Computed values

Calculations on polar orthorhombic (Pca21) HfO2 with Sc on 6.25% of the cation sites and compensating vacancies on 1.56% of the O sites ((001) film at -2% biaxial strain, one quasi-random Hf30Sc2O63 cell, lowest unconstrained path found for polarization reversal in 32 formula units) with GGA-PBEsol (remark: not checked against measurements; the path passes a structure below both polar states) yield an energy barrier to polarisation reversal, ΔE_b of 27.3 meV per formula unit.

With PBEsol on HSE06 geometries, we obtain for the boron–aluminum complex (BSi–AlSi) in 4H-SiC (4H polytype, charge -1, spin 1/2, on the hexagonal site of Si and the quasi-cubic site of Si, about Cs symmetry, nucleus: Si with 4 C at 1.86 to 1.89 Å, 1.86 Å from the atom with the most spin) a spin-up minus spin-down electron count in the atom's Voronoi cell of 0.010 electrons.

With HSE, we obtain for an As vacancy with added 2 F near the interface of Al2O3 on Ga-terminated GaAs(001) (1.7 Å into the GaAs from interface 1, the upper cation-terminated (001) face of GaAs against Al2O3) (remark: one site in one model; shallow levels aren't counted) an energetically favoured charge state with E_F at the top of the GaAs valence band of 1 e and a q (E_F at GaAs CBM) of -1 e.

Calculations on the sulfur–nitrogen complex (SC–NC) in cubic diamond (C) (charge 0, spin 1/2, about Cs symmetry, nucleus: C with 4 C at 1.53 to 1.57 Å, 2.89 Å from the atom with the most spin, mean of 2 alike) with HSE (remark: this charge is never the stable one) yield a ¹³C hyperfine A-tensor eigenvalue closest to zero of 26.6 MHz, an intermediate-magnitude principal value of the ¹³C hyperfine tensor of 27.3 MHz, a largest-magnitude principal value of the ¹³C hyperfine tensor of 28.1 MHz and a core spin-polarisation contribution to the ¹³C Fermi contact term of 0.72 MHz.

With HSE06 on r2SCAN geometries, we obtain for an O atom (bonded to 4 Zn; 3.25 Å from the defect) at an O vacancy (charge 0; the missing O was bonded to 4 Zn; nearest metals Zn at 1.6 Å, Zn at 1.7 Å, Zn at 1.7 Å, Zn at 2.0 Å and Zn at 3.1 Å) in amorphous Ga-Zn-O with Ga:Zn = 1:5 (remark: such values missed their lab check; a learned potential made the glass) a ¹⁷O quadrupole coupling constant (C_Q) of 2.71 MHz.

Calculations on the reaction Zr(C2H5)* + F* + C2H6(g) → Zr(C2H5)2* + HF(g) at a top Zr atom (originally bonded to 6 F; already out on the surface, 6.4 Å from its lattice site) on F-covered monoclinic ZrO2(-111), 18.0 F atoms/nm² (1.33 nm² cell of a rebuilt version of the surface) with ωB97M-V//r2SCAN+rVV10 (remark: not checked against measurements; includes a rearrangement of the surface; the surface has many rebuilt forms, and lower ones may exist; the surface is metastable, as it has a lower form) yield a reaction energy ΔE for taking up the ligand of 2.59 eV.

Calculations on Ta(CH3)2Cl* on Al-terminated Al3Ta(110) precovered by C2H5* at 2.9 nm⁻² (A = 1.4 nm²) with rev-vdW-DF2 yield a nearest-neighbor distance from adsorbate Ta to surface Ta of 2.66 Å, a minimum adsorbate–surface Ta–Al distance of 2.78 Å, a minimum adsorbate–surface C–Al distance of 2.19 Å, a minimum adsorbate–surface Cl–Al distance of 2.45 Å, a d_max(Ta-C) within the adsorbate of 2.39 Å and a d_Ta–Cl of the adsorbed species of 2.50 Å.

Calculations on CH2OH adsorbed on Ru(0001) precovered with 1.9 (Cp) per nm² (1.59 nm² cell) with optB88-vdW//rev-vdW-DF2 (remark: the same calculation in rev-vdW-DF2 missed its lab check on clean surfaces; the clean surface's cell may differ in width) yield a coverage-induced change in adsorption energy from the clean surface (positive if weaker) of 0.15 eV.